Simulation summary

Task: estimate the DD-PBE0 on HSE06 geometries result for Nb on Zr's site in monoclinic ZrO2 (P21/c) (charge 0, spin 1/2, about C1 symmetry, nucleus: Zr with 7 O at 2.04 to 2.28 Å, 3.32 Å from the atom with the most spin).
Answer: site spin magnetisation (Voronoi-cell integration) 0.001 electrons

Q: What does hybrid DFT (HSE06) give for the N(O)–N(O) pair in rutile stannic oxide (P4₂/mnm) (charge -1, spin 1/2, about Cs symmetry, nucleus: Sn with 1 N at 2.02 Å and 5 O at 2.08 to 2.10 Å, 4.18 Å from the atom with the most spin, mean of 2 alike)?
A: The site spin magnetisation (Voronoi-cell integration) is 0.000 electrons, the site-projected net spin of s character (PAW sphere) is -0.001 electrons, the l = 1 component of the spin population in the atom's PAW sphere is -0.001 electrons and the d-orbital spin population in the atom's PAW sphere is 0.001 electrons.

Q: What does PBEsol on HSE06 geometries give for the point defect P(Ga) in gallium(III) phosphide (charge -1, spin 1/2, about C3v symmetry, nucleus: Ga with 4 P at 2.36 Å, 7.77 Å from the atom with the most spin, mean of 6 alike)?
A: The site spin magnetisation (Voronoi-cell integration) is 0.007 electrons.

Q: What does PBEsol on HSE06 geometries give for the Au(Si)–Sb(Si) pair in elemental silicon (charge -1, spin 1/2, about Cs symmetry, nucleus: Si with 4 Si at 2.34 to 2.36 Å, 5.82 Å from the atom with the most spin, mean of 2 alike)?
A: The site spin magnetisation (Voronoi-cell integration) is 0.015 electrons.

Task: estimate the r2SCAN on HSE06 geometries result for the C(O)–Nb(Hf) pair in monoclinic hafnium dioxide (P2₁/c) (charge 0, spin 1/2, on the O site with 4 Hf at a mean 2.20 Å, about C1 symmetry, nucleus: Hf with 6 O at 2.03 to 2.25 Å and 1 C at 2.37 Å, 2.37 Å from the atom with the most spin) (remark: this charge is never the stable one).
Answer: site spin magnetisation (Voronoi-cell integration) 0.065 electrons

Q: What does hybrid DFT (HSE06) give for the V(Ge)–Fᵢ pair in germanium (at the measured lattice, charge 0, spin 1/2, about Cs symmetry, nucleus: Ge with 3 Ge at 2.43 to 2.46 Å and 1 F at 2.80 Å, with the most spin) (remark: sensitive to the k-mesh)?
A: The site spin magnetisation (Voronoi-cell integration) is 0.476 electrons, the site-projected net spin of s character (PAW sphere) is 0.057 electrons, the l = 1 component of the spin population in the atom's PAW sphere is 0.221 electrons and the d-orbital spin population in the atom's PAW sphere is -0.001 electrons.

Task: estimate the PBEsol on HSE06 geometries result for the point defect Se(C) in 4H-carborundum (4H polytype, charge +1, spin 1/2, on the hexagonal site of C, about Cs symmetry, nucleus: C with 4 Si at 1.87 to 1.89 Å, 3.17 Å from the atom with the most spin).
Answer: site spin magnetisation (Voronoi-cell integration) 0.020 electrons

Task: estimate the hybrid DFT (HSE06) result for the Si(Al)–Nᵢ pair in aluminium nitride (charge +1, spin 1/2, about Cs symmetry, nucleus: Al with 4 N at 1.87 to 1.89 Å, 4.21 Å from the atom with the most spin, mean of 2 alike).
Answer: site spin magnetisation (Voronoi-cell integration) 0.002 electrons and l = 1 component of the spin population in the atom's PAW sphere 0.001 electrons

Q: What does hybrid DFT (HSE06) give for the Ti(Hf)–Hᵢ pair in hafnon (hafnium orthosilicate) (charge 0, spin 1/2, about C1 symmetry, nucleus: Si with 4 O at 1.60 to 1.69 Å, 3.86 Å from the atom with the most spin)?
A: The site spin magnetisation (Voronoi-cell integration) is 0.000 electrons.

Task: estimate the PBEsol on HSE06 geometries result for the point defect Rh(Si) in β-trisilicon tetranitride (charge 0, spin 1/2, about Cs symmetry, nucleus: Si with 4 N at 1.71 to 1.72 Å, 3.11 Å from the atom with the most spin).
Answer: site spin magnetisation (Voronoi-cell integration) 0.007 electrons

Q: What does DD-PBE0 on HSE06 geometries give for the Y(Hf)–Hᵢ pair in ordered Hf₀.₅Zr₀.₅O₂ (Pc) (polar orthorhombic phase, Hf and Zr in alternate (001) planes, charge -1, spin 1/2, about C1 symmetry, nucleus: Zr with 7 O at 2.03 to 2.30 Å, 3.55 Å from the atom with the most spin) (remark: this charge is never the stable one)?
A: The site spin magnetisation (Voronoi-cell integration) is 0.009 electrons.

Q: What does r2SCAN on HSE06 geometries give for the F(O)–Hᵢ pair in cubic yttrium(III) oxide (Ia3̄) (charge -1, spin 1/2, about C1 symmetry, nucleus: F with 4 Y at 2.35 to 2.46 Å and 1 H at 2.48 Å, part of the defect, 2.35 Å from the atom with the most spin)?
A: The site spin magnetisation (Voronoi-cell integration) is 0.004 electrons.

Q: What does DD-PBE0 on HSE06 geometries give for the B(Mg)–Na(Mg) pair in magnesia (charge +1, spin 1/2, about C1 symmetry, nucleus: Mg with 6 O at 2.02 to 2.12 Å, 2.11 Å from the atom with the most spin)?
A: The site spin magnetisation (Voronoi-cell integration) is 0.004 electrons.

Task: estimate the r2SCAN on HSE06 geometries result for the point defect Pd(Si) in zinc-blende Si₀.₅Ge₀.₅ (F4̄3m) (an ordered alloy, charge +1, spin 1/2, about C3v symmetry, nucleus: Si with 4 Ge at 2.39 to 2.41 Å, 6.19 Å from the atom with the most spin, mean of 3 alike) (remark: sensitive to the k-mesh).
Answer: site spin magnetisation (Voronoi-cell integration) 0.033 electrons

Task: estimate the DD-PBE0 on HSE06 geometries result for the Se(P)–V(P) pair in indium(III) phosphide (charge +1, spin 1/2, about C1 symmetry, nucleus: In with 2 P at 2.62 to 2.70 Å, 1 Se at 3.10 Å and 2 In at 3.14 to 3.29 Å, 3.14 Å from the atom with the most spin) (remark: this charge is never the stable one).
Answer: site spin magnetisation (Voronoi-cell integration) 0.132 electrons

Task: estimate the PBEsol on HSE06 geometries result for Co on Ti's site in anatase TiO2 (I41/amd) (charge -1, spin 2, about Cs symmetry, nucleus: Ti with 6 O at 1.92 to 1.99 Å, 3.7 Å from the atom with the most spin).
Answer: site spin magnetisation (Voronoi-cell integration) 0.033 electrons

Task: estimate the PBEsol on HSE06 geometries result for Ca on Ga's site next to Cd on Ga's site in wurtzite GaN (P63mc) (charge +1, spin 3/2, about C1 symmetry, nucleus: Cd with 4 N at 2.12 to 2.17 Å, part of the defect, 4.01 Å from the atom with the most spin) (remark: a state with opposed spins is lower; the ground state is unsure).
Answer: site spin magnetisation (Voronoi-cell integration) 0.068 electrons

Task: estimate the DD-PBE0 on HSE06 geometries result for Si on As's site next to Zn on Ga's site in zinc-blende GaAs (F-43m) (charge -1, spin 1/2, about C3v symmetry, nucleus: Si with 3 Ga at 2.38 Å and 1 Zn at 2.55 Å, part of the defect and with the most spin).
Answer: site spin magnetisation (Voronoi-cell integration) 0.323 electrons